Calculated properties

| Formula | Symmetry | System | experimental value | Functional | Remark | Result |
|---|---|---|---|---|---|---|
| PdMgSr (1 0 0) | Pnma, #62 | film thickness 15.0 Å | - | r2SCAN+D3(BJ)-ATM | doubtful | density of electronic states g(E) within roughly 0.2 eV on either side of the Fermi level 0.473 states/eV per atom |
| Ga2Ni2Sr | I4/mmm, #139 | - | - | DFT (PBEsol) | without LO-TO splitting | ω_max(Γ) 251 cm-1 |
| RuSc5 | P-1, #2 | - | - | HISS | - | theoretical energy gap 0.00 eV |
| Zr3Zn3N | Fd-3m | Ti substituting for Zr, 1 in 12 | - | WC | doubtful: it includes the strain energy of another functional's geometry | substitution energy 0.20 eV |
| TiMnO4 | P2/c | - | - | LDA+U+SOC | not the ground state | theoretical energy gap 1.09 eV |
| Au2RhY (1 0 0) | I-4m2, #119 | film thickness 10.4 Å | - | HSE06 hybrid DFT | - | electron work function 3.77 eV |
| NiBa2Te4O10Cl2 | P-1, #2 | - | - | DFT (PBEsol) | - | maximum spin magnetic moment on a single atom 1.497 Bohr magnetons |
| Sn2AlNb5 | C2/c, #15 | point defect Ta_Nb (15-fold site), 1 of 20 replaced | - | r2SCAN+SOC | doubtful: it includes the strain energy of another functional's geometry | substitution energy 0.22 eV |
| Pb2SrTe3 (11-20) | P-3m1, #164 | film thickness 11.5 Å | - | HISS | - | ionization potential 4.84 eV |
| Ta6C3N | R3, #146 | - | - | r2SCAN meta-GGA | - | density of electronic states g(E) within roughly 0.4 eV on either side of the Fermi level 0.371 states/eV per atom |
| AuCuCa2 | Cmmm, #65 | - | - | HSEsol | - | theoretical energy gap 0.00 eV |
| MnCuIn2S4 | I-42m, #121 | point defect Re_Mn, 1 of 4 replaced | - | vdW-DF-cx | doubtful: it includes the strain energy of another functional's geometry | substitution energy 2.84 eV |
| AuBaSb | P63/mmc, #194 | neutral point defect Au_Sb, 24-site supercell, all Δμ = 0 relative to the elemental phases | - | SG4 | - | formation enthalpy 1.16 eV |
| In2Ag8Mg (1 0 0) | C2/m, #12 | film thickness 13.9 Å | - | PET-OMat-S (machine-learned potential) | - | E_surf 0.67 J/m² |
| Sn2Ir2Ba | I4/mmm, #139 | neutral point defect Va_Sn, 25 atoms per supercell | - | r2SCAN meta-GGA | - | density of electronic states g(E) within roughly 0.4 eV on either side of the Fermi level 0.493 states/eV per atom |
| Zr5S2 (0 0 1) | C2/c, #15 | film thickness 6.4 Å | - | r2SCAN meta-GGA | - | electron work function 3.49 eV |
| SrPtIn | P213 | (001) surface, 7.0 Å film | - | vdW-DF3-opt1 | doubtful: it includes the strain energy of another functional's geometry | E_surf 0.84 J/m² |
| Al3CuAu2Hf3 | P-62m, #189 | - | - | DFT-LDA | doubtful: it includes the strain energy of another functional's geometry | E_form -0.52 eV atom⁻¹ |
| As2Se3 | C2/m | W substituting for As (3-fold site), 1 in 12 | undoped As2Se3 (amorphous): optical gap 1.76 eV (Tauc plot) | HISS | doubtful: the run may have ended in a false, metastable or unconverged electronic or spin state | theoretical largest gap near EF 0.700 eV; theoretical energy of the lowest unoccupied state relative to the highest occupied state 0.700 eV; total spin magnetic moment of the cell 1 Bohr magnetons; maximum spin magnetic moment on a single atom 0.778 Bohr magnetons |
| ordered Mg0.5Zn0.5Zr2 (1 1 0) | P4/mmm, #123 | film thickness 4.4 Å | - | DFT (PBEsol) | - | density of electronic states g(E) within roughly 0.2 eV on either side of the Fermi level 1.373 states/eV per atom |
| PtSn4S9Se | Cm, #8 | - | - | HISS | - | theoretical energy gap 2.39 eV |
| GaZn3Pd2Ir4Fe2Ti4 | Fmm2, #42 | - | - | HISS | - | theoretical energy gap 0.00 eV |
| BiSbSeTe2 | R3m, #160 | 2D form, layer count 3 | - | rSCAN | - | effective mass of electrons 0.11 mₑ |
| Ti2PS2 | R-3m | sheet, 1 layer | - | rVV10 | - | cleaving energy 0.47 J/m² |
| SnGaTi4 (11-20) | P-6m2, #187 | film thickness 6.9 Å | - | rev-vdW-DF2 | - | density of electronic states g(E) within roughly 0.2 eV on either side of the Fermi level 1.254 states/eV per atom |
| ZnMg5O6 | P-3m1, #164 | point defect Hg_Zn, 1 of 4 replaced | - | MACE-MPA-0 (machine-learned potential) | - | substitution energy 3.49 eV |
| W2Pt4Ni3 | - | (100) film, about 8 Å thick (on the ordered crystal's own axes), with Cu for the outermost Ni | - | DFT (PBEsol) | - | density of electronic states g(E) within roughly 0.2 eV on either side of the Fermi level 0.804 states/eV per atom |
| D019 InTi3 | - | point defect Cu_In, x_Cu = 16.7% | - | r2SCAN meta-GGA | - | lattice constant a 5.845 Å; unit-cell parameter c 4.761 Å; ⟨d⟩ from the doped site to its 12 NNs 2.869 Å; relative change in volume per atom -2.059 % |
| HfCu2As2 | P-3m1, #164 | - | - | r2SCAN meta-GGA | - | lattice constant a 3.921 Å; unit-cell parameter c 6.351 Å; crystallographic density Dx 8.944 g/cm³; mean NN distance 2.470 Å; mean nearest-neighbour (NN) distance of hafnium for a coordination number of 6 2.737 Å |
| Co2RuGeSi2 | P4mm, #99 | - | - | r2SCAN meta-GGA | doubtful | VRH shear modulus G 75.48 GPa; aggregate Young's modulus Y (VRH) 203.5 GPa; elastic stiffness coefficient c11 362.2 GPa; elastic stiffness coefficient c12 130.1 GPa; elastic stiffness coefficient c13 183.0 GPa; elastic stiffness coefficient c33 292.4 GPa |
| PtCo5Mn6 (0 0 1) | Immm, #71 | film thickness 6.1 Å | - | HSE06 hybrid DFT | - | theoretical energy gap 0.00 eV |
| LaSrF5 | C2/c, #15 | - | - | SevenNet-0 (machine-learned potential) | - | E_form -4.00 eV atom⁻¹ |